1. (100) surface of aluminum, initially bare, with 12.6 fluorine atoms added per square nanometer, recoil ejection of AlF from the surface, kick along the outward normal to the group AlF as a whole with ligands that it shared with its neighbours, which has 5 Al-F, 2 Al-Al and 1 F-Al bonds to the surface and whose Al lies 1.16 Å below the highest atom, 1.27 nm² cell at 0 K, one trajectory after a recoil of 13.35 eV: r2SCAN molecular dynamics greatest force pulling the AlF back 8.51 eV/Å, rise of the AlF at the greatest force 0.61 Å, angle of its flight from the normal (as the AlF comes clear) 52 degrees, kinetic energy of its lateral motion (as the AlF comes clear) 0.48 eV, kinetic energy of its rotation and vibration (as the AlF comes clear) 0.86 eV, kinetic energy of the slab (as the AlF comes clear) 2.52 eV
2. a free-standing (0001) film of 7 cation layers cut from α (corundum, R-3c) Al2O3, indexed on a 4.8 × 4.8 × 13.0 Å cell, 2×2 cell, bare, doped with 1 La for Al per 78 Å² cell, dopants in the middle layers: LDA on r2SCAN+rVV10 geometries (remark: not checked against measurements) solution energy (taking up hexagonal La2O3 and giving off corundum) 3.938 eV per La, magnitude of the change on doping in the vacuum-level step 0.61 eV
3. GaN(0001) with Cl:Ga(top) = 3:4, reaction Ga(NH2)* + Cl* + NH3(g) → Ga(NH2)2* + HCl(g) at a top Ga atom (originally bonded to 3 N and 2 Cl), 1.05 nm^2 surface supercell: HSE06-D3(BJ)//r2SCAN+rVV10 (remark: not checked against measurements; a state may be metastable; the polar slab has an unscreened field) reaction energy of the ligand's uptake 0.73 eV
4. clean Ir(111), band of the bend of CH bonded to two C and Pt (mixed with the bend of CH bonded to two C and Ir; the 3rd highest in wavenumber of 4 such; 2 modes per cell) at the reacting site after the step Pt(MeCp)Me3 → Pt(MeCp)Me2* + Me*, supercell cross-section 1.0 nm²: r2SCAN+rVV10 (remark: such values missed their lab check in r2SCAN+rVV10; other bonds also changed, which the equation doesn't show; the product may have lower forms) harmonic wavenumber (intensity-weighted mean) 914 cm-1
5. amorphous In-Ga-Zn-O (In:Ga:Zn = 1:4:1), Ga atom (bonded to 5 O; 3.64 Å from the defect) at an O vacancy holding one H (charge +1; as H on metal; the missing O was bonded to 2 Ga and 1 Zn; nearest metals Ga at 1.7 Å, Ga at 2.2 Å, Zn at 2.7 Å, Ga at 2.9 Å and Ga at 3.5 Å): HSE06 on r2SCAN geometries (remark: such values missed their lab check; a learned potential made the glass) quadrupole coupling C_Q of ⁷¹Ga 18.5 MHz
6. wurtzite ZnO (space group P63mc), Cu on Zn's site next to Si on Zn's site, in its lowest form at each charge: HSE06 hybrid DFT (remark: a doubtful electronic state; not checked against measurements) transition level above the valence band top at a hydrostatic volume change of -1.5% (+2/+1) 1.837 eV, transition level above the valence band top at a hydrostatic volume change of +1.5% (+2/+1) 1.860 eV, transition level above the valence band top at +2% biaxial strain in the (001) plane (+2/+1) 1.970 eV, transition level above the valence band top at -1% strain under uniaxial stress along [100] in the most favourable orientation (+2/+1) 1.811 eV, transition level above the valence band top at +1% strain under uniaxial stress along [100] in the most favourable orientation (+2/+1) 1.833 eV
7. Pd$_{2}$Si (space group P$\bar{6}$2m), Au substituting for Si (Au$_{Si}$), most stable of the symmetry-inequivalent sites: r2SCAN meta-GGA (remark: not checked against measurements) solution energy (against bulk Au and bulk Si) 1.80 eV
8. ZnTe (space group F-43m) doped with 5.6×10²⁰ cm⁻³ N occupying 3.12% of the Te sublattice, periodic dopant array, charge state q = 0, cell fixed to the undoped r2SCAN+rVV10 lattice, no SOC: TASK on r2SCAN geometries (remark: the same calculation in HSE06 missed its lab check) rise of the absorption edge -0.288 eV, optical effective mass of the holes 0.545 m_e, unscreened plasma energy 1.19 eV
9. gas-phase ligand-exchange intermediate (reactants HfCl$_{4}$ + Ga(CH$_{3}$)$_{3}$, products Hf(CH$_{3}$)Cl$_{3}$ + Ga(CH$_{3}$)$_{2}$Cl), multiplicity 1, old and new bonds coexisting, off-pathway: r2SCAN-D4//ωB97X-D3(BJ) (remark: not checked against measurements) enthalpy at 298 K relative to the separated reactants -38.6 kJ/mol
10. amorphous In-Ga oxide (In:Ga = 1:2), O atom (bonded to 2 In and 2 Ga at 1.86 to 2.36 Å), defect-free, quenched sample 8: LAK on r2SCAN geometries (remark: such values missed their lab check; a learned potential made the glass) quadrupole coupling C_Q of ¹⁷O -2.59 MHz
11. the reactant complex of the gas-phase protolysis GaF3 + CH3CH2OH → Ga(CH3CH2O)F2 + HF, singlet: ωB97X-D3(BJ) entropy at 298 K and 1 bar relative to the separated reactants -149.4 J/(mol K), total Hirshfeld charge on the first reactant's atoms -0.33 e
12. 4H-SiC (space group P63mc), B on Si's site next to Mg on Si's site, 4H polytype, charge +1, spin 1, on the quasi-cubic site of Si and the quasi-cubic site of Si, about C1 symmetry, nucleus: Mg with 4 C at 2.15 to 2.29 Å, part of the defect, 2.15 Å from the atom with the most spin: r2SCAN on HSE06 geometries (remark: the sign means little, as η is near 1) quadrupole coupling eQVzz/h of ²⁵Mg -3.28 MHz
13. ZnSe (space group F-43m) doped with 6.9×10²⁰ cm⁻³ In occupying 3.12% of the Zn sublattice, regularly spaced neutral dopants, constrained to the pristine r2SCAN cell, no SO coupling: TASK on r2SCAN geometries (remark: not checked against measurements; its carriers are neither clearly free nor bound) magnetic moment per dopant 0.99 μB, magnetic moment on In 0.19 μB, magnetic moment on In's neighbors 0.32 μB
14. interstitial H in amorphous In-W oxide (In:W = 5:1), mean over 4 sites with 2 In around the hydroxyl's O: HSE06 hybrid DFT (remark: a learned potential made the glass; not checked against measurements) lowest single-hop barrier (charge +1, the proton moves to another O) 0.54 eV
15. amorphous In-Zn oxide (In:Zn = 2:1), In atom (neighbours O at 2.08, 2.10, 2.21, 2.22, 2.30 and 2.33 Å; nearest metal Zn at 2.97 Å; 2.53 Å from the defect) at an O vacancy (charge +2; the missing O was bonded to 3 In and 1 Zn; nearest metals In at 2.0 Å, Zn at 2.4 Å, In at 2.5 Å, In at 2.6 Å and Zn at 3.2 Å): LAK on r2SCAN geometries (remark: such values missed their lab check, which had only other elements; a learned potential made the glass; the sign means little, as η is near 1) quadrupole coupling C_Q of ¹¹⁵In 176 MHz, field-gradient asymmetry η 0.99
16. substitutional Ru on Al sites at the Al$_{3}$Sc(111)/TiN(111) interface (N-terminated TiN), interfacial solute density of one atom per 0.87 nm², 1:4 surface cells in coincidence at 0°, TiN side strained by -3.4% and -3.4%: r2SCAN meta-GGA (remark: not checked against measurements; an idealized interface, with no sites tried inside the TiN; the conductor would break within itself first) free-surface segregation energy from a substitutional site in bulk Al3Sc (negative if bound) (solute on the Al3Sc fracture surface) 0.43 eV
17. InGaZnO4 (space group P2/m), Ga on Zn's site next to Zn on Ga's site, with its cations ordered, net spin 1 μB at charge +1 and 0 μB at charge 0, in a metastable form at charge +1: DD-r2SCAN (remark: from an extrapolated curve; such barriers missed their lab check, and real ones can be far lower) Marcus capture barrier (electron capture at charge +1) 1.11 eV, classical capture barrier from the configuration-coordinate curves (hole capture at charge 0) 0.01 eV, Marcus capture barrier (hole capture at charge 0) 0.02 eV
18. CoCl$_{2}$ + SiI$_{3}$ → CoCl + SiClI$_{3}$ reaction with all species adsorbed on Co/Si-terminated CoSi$_{2}$(110): optB88-vdW//rev-vdW-DF2 (remark: this method puts whole depositions too far uphill) reaction energy (each species adsorbed separately) 0.36 eV
19. Ag_i in amorphous AlN, ground-state site in each structural model, averaged over models: r2SCAN+rVV10 on r2SCAN geometries (remark: not checked against measurements; a learned potential made the glass) transition level above valence band (+1/-1) 1.82 eV
20. amorphous In-Ga-Zn-O (In:Ga:Zn = 5:1:3), In atom (bonded to 5 O; 3.80 Å from the defect) at two interstitial H from a split H2 (charge 0; as one H on metal and a hydroxyl; the metals nearest to either H are Zn at 1.7 Å, Zn at 2.0 Å, In at 2.5 Å, In at 2.6 Å and In at 2.6 Å): LAK on r2SCAN geometries (remark: such values missed their lab check, which had only other elements; a learned potential made the glass; the sign means little, as η is near 1) quadrupole coupling C_Q of ¹¹⁵In -156 MHz
21. gaseous C2HF, name: fluoroacetylene: binary-encounter-Bethe (BEB) theory on G0W0 levels//ωB97X-D3(BJ) (remark: not checked against measurements) electron energy at the peak of the ionization cross section 88 eV
22. fluorinated (001) surface of monoclinic HfO$_{2}$ with a bridging F coverage of 7.6 nm⁻², F atom (bonded to Mo; F-Mo 1.83 Å) of intact adsorbed MoF6, surface coverage 0.95 nm⁻²: HSE06 ΔSCF on r2SCAN+rVV10 geometries (remark: its lab check passed, but had no case like this; one of several forms of this termination; the surface is metastable, as it has a lower form; partly dissociated, with a bond stretched by over 18%; at best metastable, as a reacted form is lower; less sure, as electrons probably drifted into a level that the hole pulls down) core-level F 1s binding energy (from the vacuum level of the adsorbate-free surface, calibrated to one measured line) 691.17 eV
23. amorphous indium gallium oxide with an atomic In:Ga ratio of 1:1, O atom (bonded to 2 In and 2 Ga; to 1 In and 2 Ga without the defect; 3.36 Å from the defect) at an O vacancy (charge +2; the missing O was bonded to 2 In and 1 Ga; nearest metals In at 2.1 Å, In at 2.7 Å, Ga at 3.0 Å, Ga at 3.0 Å and Ga at 3.2 Å): HSE06 on r2SCAN geometries (remark: such values missed their lab check; a learned potential made the glass; includes a lasting rearrangement of the glass; the sign means little, as η is near 1) quadrupole coupling C_Q of ¹⁷O 2.82 MHz
24. interstitial H in amorphous Sn-Zn oxide (Sn:Zn = 1:1), mean over sites: HISS (remark: a learned potential made the glass; not checked against measurements; some of its traps are shallow in r2SCAN, and may ionise in a larger cell) energy as a hydroxyl beside two trapped electrons less that as a hydride (charge -1) -0.62 eV
25. aqueous species Mn(HNO$_{3}$)(OH)(H$_{2}$O)$_{4}$²⁺, octahedral, quintet, ligand bound by 1 O, protonated at O; ligand, in any protonation state: nitrate: ωB97M-V/SMD//B3LYP-D4 with no outer waters intrinsic atomic orbital charge on Mn 1.74 e, intrinsic atomic orbital charge on the HNO3 ligand -0.09 e, mean intrinsic atomic orbital charge per water ligand 0.18 e, intrinsic atomic orbital charge on the hydroxide ligand -0.36 e, intrinsic atomic orbital charge on the most positive H 0.461 e, spin population on Mn 3.89
26. interstitial hydrogen near the interface between amorphous HfO$_{2}$ and monolayer WSe$_{2}$, ML WSe$_{2}$, d = 0.3 Å from interface 1, coordinated by 1 O for q = +1 and by 1 Hf for q = -1: HSE06+D3(BJ) (remark: one site in one model) length of the H atom's shortest bond, to Hf (charge state 0) 2.108 Å
27. substitutional C on the Si site with added H near the SiO$_{2}$/4H-SiC{0001} interface, at a depth of 3.8 Å in 4H-SiC, measured from interface 2 between its C face (000$\bar{1}$) and SiO$_{2}$: HSE06 hybrid DFT (remark: one site in one model; shallow levels aren't counted; the passivant doesn't stay bonded at the defect) stable charge with the Fermi level at the VBM of 4H-SiC 1 e, stable charge with the Fermi level at the CBM of 4H-SiC -1 e
28. wz-GaN:Zn,Sn with 4.17% Zn and 4.17% Sn as percentages of all cation sites, stress-free, one Ga$_{44}$Zn$_{2}$Sn$_{2}$N$_{48}$ SQS, most favourable unconstrained ferroelectric reversal path identified in a cell of 48 f.u.: r2SCAN meta-GGA (remark: not checked against measurements) switching barrier 109.0 meV per formula unit
29. amorphous GeS$_{2}$ network, reaction S-S + H2O → S-OH + H-S of one molecule with one S-S bond, at one 2.06 Å bond picked for a low transition state, with the attacked S bonded to 1 S and 1 Ge, and the leaving S to 1 S and 1 Ge at an angle of 100° to the bond, in the product: r2SCAN+rVV10 (remark: a learned potential made the glass) Bader charge of the attacked S 0.24 e, Bader charge of the leaving S -0.33 e, Bader charge of the molecule's O -1.16 e, Bader charge of the transferred H 0.02 e
30. rock-salt MgO with 2 Li on Mg sites and 2 F on O sites in a 16-formula-unit supercell, lowest arrangement found, stress-free, space group Fmmm, pseudocubic axes a ≤ b ≤ c, single domain at 0 K and fixed strain: DFT (PBEsol) (remark: the same calculation in r2SCAN+rVV10 missed its lab check; r2SCAN+rVV10 misses the rise in permittivity seen in real (Be,Mg)O films) mean static permittivity 10.0, static permittivity along a 10.4, static permittivity along b 9.88, static permittivity along c 9.88
31. reaction Pt(CH3)3(Cp)* → Pt(CH3)3* + (Cp)* on Si-terminated PtSi(011) (axes b < a < c) precovered with 15.8 Si per nm², cell cross-section 1.58 nm^2: harmonic transition-state theory on r2SCAN+rVV10//rev-vdW-DF2 (remark: the same calculation in rev-vdW-DF2 missed its lab check on clean surfaces' barriers; the search may have missed a lower arrangement of the layer; DFT didn't follow the whole path; may be too fast, as any rise to the separated fragments isn't counted) log10 of the forward rate constant in s⁻¹ (200 °C) 6.7, log10 of the forward rate constant in s⁻¹ (300 °C) 7.6, log10 of the forward rate constant in s⁻¹ (400 °C) 8.2, log10 of the reaction probability per collision from the gas (300 °C) -4.9
32. surface reaction Al(CH$_{3}$)$_{3}$(ads) + MoCl$_{5}$(ads) → Al(CH$_{3}$)$_{3}$Cl(ads) + MoCl$_{4}$(ads) on Mo(111): r2SCAN+rVV10//rev-vdW-DF2 (remark: the same calculation in rev-vdW-DF2 missed its lab check; only an estimate, as no saddle converged; further bonds break past the saddle; the top lies below the separated reactants or products) activation barrier from the separately adsorbed reactants 0.12 eV